Simulation summary

Cu3CrTe4 (space group P-43m, no. 215); r²SCAN; maximum on-site magnetic moment 2.75 μ_B; magnetic polarization J 0.00 T; Fermi-level spin polarization magnitude 0.00 %; E(lowest non-FM order) − E(FM) -67 meV per magnetic atom